Computed values

Compound & Symmetry & System & Method & Magnetization M [μ_B/atom] \\
\hline
HfCrRuAl(1 1 0) & F$\bar{4}$3m & d$_{slab}$ = 6.6 Å & AM05 & 0.77 \\